Computed values

| Crystal | Space group | System | Functional | Remark | Result |
|---|---|---|---|---|---|
| H3O⁺-driven hydrolytic Si–O bond breaking in aqueous solution for Si(CH2CH2CF3)(OH)2–OSiH3, a cluster model of a low-k film or silane monolayer | - | extra explicit waters: 3, etchant: 1 M, mechanism: associative | r2SCAN-D4/SMD//B3LYP-D4 | this method missed its lab check; the change with temperature is unreliable; probably too high, as the hydronium must stay beside the bond | log10 of the Eyring rate constant per bond (s⁻¹) at 80 °C and 1 M etchant -2.6; log10 of the Eyring rate constant per bond (s⁻¹) at 160 °C and 1 M etchant -1.9 |
| zinc-blende AsGa | F-43m | magnesium-for-gallium substitution adjacent to a tin-for-gallium substitution, charge 0, atom: Mg with 4 As at 2.53 to 2.55 Å, part of the defect | r2SCAN ΔSCF | such values missed their lab check, which had only other elements; one k-point can split like atoms by about 0.3 eV; the frozen core may make Mg's shifts 10 to 20% too large | ΔEB(Mg 2p) relative to Mg_Ga (q = -1) 0.27 eV; initial-state contribution to the Mg 2p core-level shift relative to substitutional Mg on the Ga site in charge state -1 0.27 eV; final-state screening term in ΔEB(Mg 2p) relative to Mg_Ga(q = -1) 0.00 eV |
| perovskite PbTiO3 with 4 Zr for Ti in 8 formula units | - | one quasi-random cell, stress-free, space group Cc, pseudocubic axes a ≤ b ≤ c, single domain at 0 K and fixed strain | GGA-PBEsol | the same calculation in r2SCAN+rVV10 missed its lab check; seems to include a switch that may be irreversible; the cell is polar, so this may be a frozen ferroelectric's response | a-axis large-signal dielectric constant κ for a ±1 MV/cm field swing 391; change in a-axis polarization from 0 to 1 MV/cm for the field polarity with the smaller response 9.89 μC/cm²; energy storage density at 1 MV/cm along the a axis, in the stiffer sense 4.67 J/cm³; induced polarization along the a axis at 1 MV/cm for the softer field polarity 59.20 μC/cm²; energy storage density (ESD) at 1 MV/cm in the softer of the ±a directions 19.05 J/cm³ |
| clean Ru(0001) surface | - | C atom (bonded to H, 2 C and Co; C-C 1.46 Å, C-Co 2.11 Å) of intact adsorbed CoCp2, adsorbed at an areal density of 0.99/nm² | r2SCAN ΔSCF on r2SCAN+rVV10 geometries | not checked against measurements; may be in another magnetic state | shift in C 1s core ionisation energy (binding energy plus adsorbate-free surface work function) relative to carbon attached to 4 H in CH4 gas -1.04 eV; C 1s binding-energy shift excluding final-state relaxation, with the pre-adsorption surface work function added (reference: C bonded to 4 H in gas-phase CH4) 3.81 eV; final-state (FS) term of the C 1s CLS (ref. C bound to 4 H in CH4 gas, adsorbate-free surface WF added) -4.85 eV |
| diffusion of the interstitial O along the (112)[1-10] symmetric tilt grain boundary in θ-CuAl2 | - | - | RPBE | not checked against measurements | defect segregation energy, E_seg, from the CuAl2 bulk to the boundary (negative for attraction) -0.23 eV |
| MoO2F2(a) → MoOF2(a) + O(a) on the Mo(110) surface with a preadsorbed fluorine density of 10.7 atoms/nm² | - | lateral cell area: 1.12 nm² | r2SCAN+rVV10//rev-vdW-DF2 | the same calculation in rev-vdW-DF2 missed its lab check on clean surfaces' barriers; the layer has a lower arrangement that the search missed; the layer rearranges into a higher form than its reference, and a lower one may exist; the clean surface was searched harder than the layer; only an estimate, as no saddle converged | ETS(covered) − ETS(clean), both relative to the gas phase 0.97 eV |
| α-GaN | - | zinc-for-gallium substitution adjacent to a zinc-for-gallium substitution, charge 0, spin 1, about Cs symmetry, nucleus: Ga with 4 N at 1.92 to 1.96 Å, 3.83 Å from the atom with the most spin | HSE | probably depends on the cell's size | ⁶⁹Ga quadrupolar coupling constant CQ -10.7 MHz; quadrupolar asymmetry parameter ηQ 0.72; atomic spin population (Voronoi partitioning) -0.004 electrons; s contribution to the site's PAW-sphere spin magnetisation -0.004 electrons; integrated p spin density inside the atomic PAW sphere -0.004 electrons; Nd↑ − Nd↓ in the atom's PAW sphere 0.008 electrons |
| zircon-type HfO4Si | - | lanthanum-for-hafnium substitution adjacent to a silicon-on-hafnium antisite defect, most stable geometry for each charge state | HSE | not checked against measurements | ΔE^f (q = -1, EF = Ev, hydrostatic, ΔV/V0 = -1.5%) 175 meV; ΔE^f (q = -1, EF = Ev, hydrostatic, ΔV/V0 = +1.5%) -207 meV; strain-induced shift in formation energy under +2% in-plane biaxial strain on (001), q = -1, EF = E_VBM -463 meV; change in defect formation energy at -1% strain under uniaxial stress along [100] for charge state -1, most favorable orientation, Fermi level at the VBM -43 meV; change in defect formation energy at +1% strain under uniaxial stress along [100] for charge state -1, most favorable orientation, Fermi level at the VBM -217 meV |
| amorphous Ga-Zn-O with Ga:Zn = 1:5 | - | Ga atom (bonded to 4 O; 2.80 Å from the defect) at interstitial H (charge -1; as a hydroxyl; nearest metals Zn at 2.4 Å, Zn at 2.5 Å, Zn at 2.5 Å, Zn at 2.6 Å and Ga at 2.8 Å) | HSE06 on r2SCAN geometries | such values missed their lab check; a learned potential made the glass; metals trap two of the electrons, and in HSE06 such forms are almost never as stable as charge +1; includes a lasting rearrangement of the glass | ⁷¹Ga quadrupole coupling constant (C_Q) -14.6 MHz |
| B2Ti | P6/mmm | one C atom captured by the Ti monovacancy, 3 B neighboring C, with off-lattice displacement of host B | PBEsol on rescaled r2SCAN geometries | not checked against measurements | vacancy trapping energy of interstitial carbon neglecting zero-point energy (positive when trapping is favorable) 3.94 eV; C–vacancy binding energy (relative to interstitial C, positive for attraction, with r2SCAN ZPE correction) 3.94 eV |
| non-crystalline InGaZnO4 carrying 6.9 OH per nm² of surface | - | surface O atom (bonded to Ga and Zn, and to Sn of the adsorbate; 0.8 Å below the adsorbate-free surface's top heavy atom) beside the adsorbed product of the step O-SnBr3* + H2O → O-SnBr2(OH)* + HBr (earlier: SnBr4 binds at O-H and loses Br as HBr), adsorbed at an areal density of 0.86/nm² | PBEsol ΔSCF on r2SCAN+rVV10 geometries | its lab check passed, but had no case like this; one small patch, and a learned potential made the glass; the surface is metastable, as it has a lower form; the product may have lower forms | EB(O 1s) (adsorbate-free surface E_vac = 0, calibrated to one experimental line) 535.42 eV; ΔEB(O 1s) relative to the substrate line 0.77 eV |
| EtOH adsorbed on bare rutile GeO2(110) | - | 0.93 intact molecules per nm² | RPBE-D3//r2SCAN+rVV10 | depends on the slab's thickness | adsorption energy, negative when adsorption is favourable -1.39 eV |
| the reaction ZrBr4* + SiCl3* → ZrBr3* + SiBrCl3* on Si-terminated ZrSi2(021) (axes c < a < b) | - | - | RPBE//rev-vdW-DF2 | close to its periodic image, so may depend on the cell's size; only an estimate, as no saddle converged; further bonds break past the saddle | reaction barrier referenced to the separately adsorbed reactants 1.62 eV |
| amorphous In-Ga-O with In:Ga = 3:1 | - | O atom (bonded to 3 In and 1 Ga; 2.36 Å from the defect) at interstitial H (charge -1; as H on metal; nearest metals In at 1.8 Å, In at 1.9 Å, Ga at 2.8 Å, In at 3.1 Å and In at 3.4 Å) | HSE06 on r2SCAN geometries | such values missed their lab check; a learned potential made the glass; usually not the lowest form at this charge | ¹⁷O quadrupole coupling C_Q (eQV_zz/h) 3.08 MHz |
| Pca2₁ HfO2 with Al on 12.5% and W on 6.25% of the cation sites | - | 0 GPa, Hf26Al4W2O64 quasirandom supercell, single configuration | DFT-LDA | not checked against measurements | mean high-frequency relative permittivity 5.22 |
| fluorinated m-HfO2(001) with 7.6 bridging F/nm² | - | N atom (bonded to N) of intact adsorbed N2O, adsorbed at an areal density of 0.95/nm² | r2SCAN ΔSCF on r2SCAN+rVV10 geometries | not checked against measurements; one of several forms of this termination; the surface is metastable, as it has a lower form | N 1s BE shift due to initial-state effects (reference: N attached to one N in an isolated N2O molecule) 1.35 eV |